DFT results

ωB97X-D3(BJ) predicts that gaseous B(CH2tBu)Cl2 (name: dichloro(neopentyl)borane) has an E_ZPE of 4.299 eV. LAK with a full core hole on r2SCAN geometries predicts that an O atom (neighbours Ga at 1.84 Å (which has 3 O), Zn at 1.95 Å (4 O), In at 2.16 Å (6 O); 3.06 Å from the defect) at an O vacancy (charge 0; the missing O was bonded to 1 In, 2 Ga and 1 Zn; nearest metals Ga at 1.7 Å, Zn at 1.8 Å, In at 2.4 Å, Ga at 2.5 Å and Ga at 3.4 Å) in reduced-density amorphous InGaZnO4 (ρ = 5.53 g cm⁻³) (remark: such values missed their lab check; a learned potential made the glass) has an O K-edge absorption onset shift relative to the same atom without the defect of -0.40 eV and a defect-induced shift of the same atom's O K-edge absorption centroid of 0.31 eV. harmonic transition-state theory on RPBE//rev-vdW-DF2 predicts that loss of one I atom from adsorbed SiClI3 to the surface, forming SiClI2* and I*, on Si-terminated CoSi2(111) (remark: the reactant is unbound in this method, so this means little) has a base-10 logarithm of the forward reaction rate constant in s⁻¹ at 200 °C of 7.9, a base-10 logarithm of the forward reaction rate constant in s⁻¹ at 300 °C of 8.9 and a base-10 logarithm of the forward reaction rate constant in s⁻¹ at 400 °C of 9.5. RPBE//rev-vdW-DF2 predicts that the reaction H2O* + Cl* → HCl* + OH* on Si-terminated PtSi(011) (axes b < a < c) (remark: a lower minimum lies just before the saddle) has an activation barrier from reactants adsorbed at infinite separation of 0.29 eV. HSE06 on r2SCAN geometries predicts that an In atom (bonded to 5 O; 3.76 Å from the defect) at an O vacancy (charge +2; the missing O was bonded to 1 Ga and 2 Zn; nearest metals Zn at 2.0 Å, Ga at 2.1 Å, Zn at 2.3 Å, In at 3.5 Å and Ga at 3.6 Å) in amorphous 4:2:3 indium-gallium-zinc oxide (remark: such values missed their lab check, which had only other elements; a learned potential made the glass) has a QCC C_Q for In-115 of 279 MHz. transition-state theory with Eckart tunneling on ωB97M-V//ωB97X-D3(BJ) predicts that the ligand-exchange pathway from PtCl2(CO)2 + SiH(CH3)3 to PtHCl(CO)2 + SiCl(CH3)3 in the gas phase (remark: not checked against measurements; a far lower saddle may exist) has a log10(k∞/k_coll) at 100 °C of -17.0, a log10(k∞/k_coll) at 200 °C of -14.6, a log10(k∞/k_coll) at 300 °C of -13.0 and a log10(k∞/k_coll) at 400 °C of -11.9. RPBE on r2SCAN+rVV10 geometries predicts that a single K adatom on freestanding graphene with a trivacancy (V3) (remark: not checked against measurements) has a permeation barrier across the sheet, referenced to the landing site of 4.80 eV. HSE06 on r2SCAN+rVV10 geometries gives (Al,Sc):HfO2, tetragonal P42/nmc, 3.12% Al plus 3.12% Sc cation-site substitution with compensating vacancies on 1.56% of O sites (fully relaxed Hf30AlScO63 supercell, one special quasi-random structure) (remark: not checked against measurements; the tetragonal cell is distorted, and is tetragonal only on average) a HOMO energy relative to the polar Pca2_1 phase, anion-aligned of -0.05 eV and a CBO with respect to the polar Pca21 phase, aligned at the anions of 0.55 eV. r2SCAN+rVV10 gives vacancy-compensated, anion-doped Pca2₁ HfO2 with N on 3.12% of anion sites and 1.56% of O sites empty (stress-free Hf32O61N2 supercell, lowest-barrier unconstrained polarization reversal pathway found in 32 f.u.) a transition-state cell volume normalized per cation site of 33.01 Å^3 and a calculated band gap Eg (at the transition state) of 3.86 eV. transition-state theory on ωB97M-V//r2SCAN+rVV10 predicts that the reaction BuSH → SBu* + H* (by S-H scission, opening one of the surface's Si-Ge bonds; BuSH = butanethiol) on Si0.5Ge0.5(100), with OH on each dimer's Si and H on its Ge, on alternate sides of the row (cell footprint 1.22 nm², gas pressure set to 10 Pa) (remark: r2SCAN+rVV10 missed its lab check on sticking probabilities; one random arrangement of the alloy; the product can fall back, so it assumes a further step that takes 1 s) has a log10 of the net rate per site in s⁻¹ at 150 °C, ignoring competing reactions of -9.7, a log10 of the net rate per site in s⁻¹ at 250 °C, ignoring competing reactions of -8.0, a log10 of the net rate per site in s⁻¹ at 350 °C, ignoring competing reactions of -7.1 and a log10 of the net rate per site in s⁻¹ at 450 °C, ignoring competing reactions of -7.7. HSE06 on r2SCAN geometries predicts that an O atom (bonded to 1 In and 3 Zn; 3.71 Å from the defect) at interstitial H (charge +1; as a hydroxyl; nearest metals Zn at 2.3 Å, Zn at 2.5 Å, Zn at 2.5 Å, In at 2.6 Å and Ga at 2.7 Å) in amorphous 1:1:4 indium-gallium-zinc oxide (remark: such values missed their lab check; a learned potential made the glass) has a C_Q (e²qQ/h) of ¹⁷O of 3.15 MHz. r2SCAN+rVV10 gives the etch step *Hf + *OH + HF(g) + H2O(g) → *Hf-F + H2O(g) + H2O(g) (HF turning OH into H2O, with H2O as the proton's relay) on amorphous HfO2 with 6.7 OH per nm² (1.19 nm² cell) (remark: one patch of a glass that a learned potential made) a new Hf–F bond length in the product of 1.97 Å.